Computed values

tetragonal (P4mm) PbTiO3(001) sandwiched between RuO2-terminated SrRuO3(001) electrodes under short-circuit conditions (tFE = 17 cation layers, PbO-terminated, film strain εxx = εyy = -3%, cubic perovskite SrRuO3 strained to the FE lattice, sharp interfaces, single domain) was studied in r2SCAN+rVV10 (remark: not checked against measurements; sensitive to spin; carriers spilled into the film in r2SCAN+rVV10, so barriers and fields reflect a pinned band edge, not the interface), where its D-field in the middle of the film equals 102.5 μC cm⁻².